Simulation summary

cinnabar-type HgO, uniaxial strain ∥ [1-100]: +1.5%
functional: PBE+D3
strain energy: 0.725 meV/atom
stress along the uniaxial loading direction (positive for tension): 0.944 GPa

V3PdCu3Mg (space group P4mm), (001) in-plane biaxial strain of +2.4%, no out-of-plane cell relaxation
functional: PBEsol
strain energy: 12.58 meV/atom
average in-plane stress (σxx + σyy)/2 (tensile > 0): 6.295 GPa

RuNbO4 (space group Cmmm), +1.6% biaxial strain in the (100) plane
functional: MACE-MPA-0 (machine-learned potential)
strain energy: 7.328 meV/atom
average in-plane stress (σxx + σyy)/2 (tensile > 0): 6.252 GPa

rhombohedral BaTiO3 (space group R3m), [0001], [11-20] shear strain component = +4.5%
functional: SevenNet-l3i5+D3(BJ) (machine-learned potential)
strain energy: 2.776 meV/atom
shear stress: 1.718 GPa

AlSb (space group F-43m), +1.5% biaxial strain in the (111) plane
functional: MACE-MPA-0 (machine-learned potential)
strain energy: 4.388 meV/atom
average in-plane stress (σxx + σyy)/2 (tensile > 0): 1.528 GPa

LiPdGaF6 (space group P-31c), biaxial ε∥ = -1%, (0001) plane
functional: PET-OMat-S (machine-learned potential)
strain energy: 0.779 meV/atom
average in-plane stress (σxx + σyy)/2 (tensile > 0): -1.055 GPa

CdZn4Se5 (space group I-4m2), biaxial ε∥ = -2.4%, (001) plane
functional: PET-MAD-S 1.6 (machine-learned potential)
strain energy: 6.458 meV/atom
average in-plane stress (σxx + σyy)/2 (tensile > 0): -1.854 GPa

Ti3Ta3Al2C4 (space group P3m1), (10-10) in-plane biaxial strain of +1%, no out-of-plane cell relaxation
functional: MACE-MPA-0 (machine-learned potential)
strain energy: 3.725 meV/atom
average in-plane stress (σxx + σyy)/2 (tensile > 0): 4.521 GPa

NbMoRuCo (space group Pmmm), biaxial ε∥ = +1.2%, (001) plane
functional: PBEsol
remark: doubtful
strain energy: 3.209 meV/atom

Y2TaNbO8 (space group C2), -2.4% uniaxial strain along [100]
functional: MACE-MPA-0 (machine-learned potential)
strain energy: 4.077 meV/atom
stress along the uniaxial loading direction (positive for tension): -4.419 GPa

α-La2S3, biaxial ε∥ = +0.5%, (001) plane
functional: LDA
strain energy: 0.373 meV/atom
average in-plane stress (σxx + σyy)/2 (tensile > 0): 0.726 GPa

In4O4SeS (space group P-6m2), -0.5% biaxial strain in the (0001) plane
functional: SevenNet-0 (machine-learned potential)
strain energy: 0.413 meV/atom
average in-plane stress (σxx + σyy)/2 (tensile > 0): -0.838 GPa

BaBiO2Cl (space group Cmcm), -2% biaxial strain in the (001) plane
functional: PET-OMat-S (machine-learned potential)
strain energy: 4.542 meV/atom
average in-plane stress (σxx + σyy)/2 (tensile > 0): -1.609 GPa

Pt4S3Se3Te2 (space group Pm), uniaxial strain ∥ [100]: +4.5%
functional: LDA
remark: doubtful: it includes the strain energy of another functional's geometry
strain energy: 6.826 meV/atom

Ga2AlP3 (space group Imm2), [001], [100] shear strain component = +4.5%
functional: PBEsol
remark: doubtful: it includes the strain energy of another functional's geometry
strain energy: 7.998 meV/atom

Cu3VSeS3 (space group R3m), biaxial ε∥ = +2.25%, (0001) plane
functional: SevenNet-l3i5 (machine-learned potential)
strain energy: 3.901 meV/atom
average in-plane stress (σxx + σyy)/2 (tensile > 0): 1.353 GPa

NbSb2 (space group C2/m), +1.6% biaxial strain in the (010) plane, other dimensions held
functional: r2SCAN
strain energy: 8.747 meV/atom
average in-plane stress (σxx + σyy)/2 (tensile > 0): 3.829 GPa

CoNiSi4 (space group C2/m), +1.5% biaxial strain in the (001) plane, other dimensions held
functional: SevenNet-l3i5 (machine-learned potential)
strain energy: 6.414 meV/atom
average in-plane stress (σxx + σyy)/2 (tensile > 0): 5.023 GPa

rhombohedral Bi2Se3 (space group R-3m), +1% biaxial strain in the (0001) plane
functional: PBE+D3(BJ)
strain energy: 1.413 meV/atom
average in-plane stress (σxx + σyy)/2 (tensile > 0): 0.801 GPa

PbCdSSe (space group R3m), uniaxial strain ∥ [0001]: +1%
functional: MACE-MPA-0 (machine-learned potential)
strain energy: 0.394 meV/atom
stress along the uniaxial loading direction (positive for tension): 0.494 GPa

In2S3 (space group R-3m), biaxial ε∥ = -1.5%, (0001) plane
functional: PBE+D3(BJ)
strain energy: 4.594 meV/atom
average in-plane stress (σxx + σyy)/2 (tensile > 0): -2.214 GPa

InGa3As4 (space group Amm2), biaxial ε∥ = +3%, (001) plane
functional: PBEsol
strain energy: 11.94 meV/atom
average in-plane stress (σxx + σyy)/2 (tensile > 0): 2.642 GPa

TiGeC2 (space group P6_3mc), biaxial ε∥ = +0.8%, (0001) plane
functional: LDA
strain energy: 1.709 meV/atom
average in-plane stress (σxx + σyy)/2 (tensile > 0): 3.042 GPa

In2TeSe, isolated sheet, in-plane uniaxial ε = +2%, ⊥ shortest lattice translation
functional: PBEsol
strain energy: 2.059 meV/atom
uniaxial stress as force per unit width (positive for tension): 0.886 N/m

ZrAl5C6 (space group C2/m), +1.5% shear strain between [010] and [001]
functional: SevenNet-l3i5 (machine-learned potential)
strain energy: 0.572 meV/atom
shear stress: 1.149 GPa

GaAlAsBi (space group I212121), +2% biaxial strain in the (001) plane, other dimensions held
functional: PBEsol
strain energy: 7.583 meV/atom
average in-plane stress (σxx + σyy)/2 (tensile > 0): 2.240 GPa

GaAlP2 (space group P-4m2), +1% biaxial strain in the (001) plane
functional: GFN1-xTB (tight binding)
strain energy: 1.284 meV/atom
average in-plane stress (σxx + σyy)/2 (tensile > 0): 0.946 GPa

HfV4C3 (space group P6_3/mmc), uniaxial strain ∥ [0001]: +1%
functional: PET-MAD-S 1.6 (machine-learned potential)
strain energy: 1.080 meV/atom
stress along the uniaxial loading direction (positive for tension): 3.096 GPa

AuAg12In3 (space group Pmmm), +1.6% [010] uniaxial strain, lateral dimensions fixed
functional: PET-OMAD-S (machine-learned potential)
strain energy: 1.890 meV/atom
stress along the uniaxial loading direction (positive for tension): 2.167 GPa

W3MoTeSe7 (space group Pm), biaxial ε∥ = +3%, (001) plane
functional: GFN1-xTB (tight binding)
remark: doubtful: it relaxed to a cell whose proportions differ from the given one's by over 8%
strain energy: 18.55 meV/atom
average in-plane stress (σxx + σyy)/2 (tensile > 0): 5.115 GPa

Ga5AlPAs5 (space group P3m1), uniaxial strain ∥ [1-100]: +1.5%
functional: SevenNet-0 (machine-learned potential)
strain energy: 1.232 meV/atom
stress along the uniaxial loading direction (positive for tension): 1.136 GPa

NbP (space group I4_1md), -3% [110] uniaxial strain, lateral dimensions fixed
functional: PET-OMAD-S (machine-learned potential)
strain energy: 18.59 meV/atom
stress along the uniaxial loading direction (positive for tension): -13.22 GPa